Computed values

According to DFT (PBEsol), TaRuCo [P63/mmc] (remark: without LO-TO splitting) has an ω_max(Γ) of 268 cm-1.

According to DFT (PBEsol), ScInN2 [Pmma] (remark: without LO-TO splitting) has an ω_max(Γ) of 594 cm-1.

According to DFT (PBEsol), monoclinic Pd7MgSb2As2 [C2/m] (remark: doubtful: it relaxed to a cell whose proportions differ from the given one's by over 8%; without LO-TO splitting) has an ω_max(Γ) of 271 cm-1.

At the DFT (PBEsol) level, rhombohedral Al7La6 [R-3m] (remark: without LO-TO splitting) shows an ω_max(Γ) of 293 cm-1.

At the PET-MAD-S 1.6 (machine-learned potential) level, NaAcPo2 [R-3m] (remark: without LO-TO splitting) shows an ω_max(Γ) of 116 cm-1.

According to EAM (force field), tetragonal Co5Fe2Ti [I4/mmm] (remark: without LO-TO splitting) has an ω_max(Γ) of 324 cm-1.

At the PET-OMAD-S (machine-learned potential) level, rhombohedral AlP3 [R-3m] (remark: without LO-TO splitting) shows an ω_max(Γ) of 380 cm-1.

According to DFT (PBEsol), Pd8Sn [I4/mmm] (remark: without LO-TO splitting) has an ω_max(Γ) of 199 cm-1.

At the DFT (PBEsol) level, tetragonal Co2SrN2 [I4/mcm] (remark: without LO-TO splitting) shows an ω_max(Γ) of 977 cm-1.

According to DFT (PBEsol), rhombohedral Pd2V2C [R-3m] (remark: without LO-TO splitting) has an ω_max(Γ) of 751 cm-1.

At the MACE-MPA-0 (machine-learned potential) level, trigonal Ni3CoFe2 [P-3m1] (remark: without LO-TO splitting) shows an ω_max(Γ) of 267 cm-1.

According to SevenNet-0 (machine-learned potential), tetragonal NbScSi [I4/mmm] (remark: without LO-TO splitting) has an ω_max(Γ) of 300 cm-1.

At the SevenNet-0 (machine-learned potential) level, tetragonal CoTi4Ge3 [I4/mcm] (remark: without LO-TO splitting) shows an ω_max(Γ) of 284 cm-1.

According to SevenNet-l3i5 (machine-learned potential), orthorhombic TaYN2O [Pnma] (remark: without LO-TO splitting) has an ω_max(Γ) of 795 cm-1.

According to DFT (PBEsol), tetragonal Mo3VTa2 [P4/mmm] (remark: without LO-TO splitting) has an ω_max(Γ) of 301 cm-1.

According to PET-OMAD-S (machine-learned potential), TaNb2Mo3 [Amm2] (remark: without LO-TO splitting) has an ω_max(Γ) of 245 cm-1.

At the DFT (PBEsol) level, trigonal NiRuSrO6 [P312] (remark: without LO-TO splitting) shows an ω_max(Γ) of 688 cm-1.

According to DFT (PBEsol), tetragonal In5NiCo4 [P4/mmm] (remark: without LO-TO splitting) has an ω_max(Γ) of 204 cm-1.

According to rev-vdW-DF2, Ba2Ca3Ag2 [C2/m] (remark: doubtful: it relaxed to a cell whose proportions differ from the given one's by over 8%; without LO-TO splitting) has an ω_max(Γ) of 158 cm-1.

According to MACE-MPA-0+D3(BJ) (machine-learned potential), trigonal FeMgRb2H6 [P-3m1] (remark: without LO-TO splitting) has an ω_max(Γ) of 1525 cm-1.

According to EAM (force field), monoclinic Cu4NiCo [Cm] (remark: without LO-TO splitting) has an ω_max(Γ) of 279 cm-1.

According to DFT (PBEsol), tetragonal Al3CuNi2 [P4/mmm] (remark: without LO-TO splitting) has an ω_max(Γ) of 363 cm-1.

According to PET-OMat-S (machine-learned potential), trigonal CdCrO6I [P312] (remark: not the ground state; without LO-TO splitting) has an ω_max(Γ) of 644 cm-1.

At the PET-MAD-S 1.6 (machine-learned potential) level, rhombohedral AlCu2IrSc4 [R-3m] (remark: without LO-TO splitting) shows an ω_max(Γ) of 300 cm-1.